Sr2CaGaN3 [P4/mmm], +3.6% shear strain between [110] and [001] / PET-OMat-S (machine-learned potential) / ΔE vs. the undeformed cell 2.660 meV/atom / shear stress τ 1.246 GPa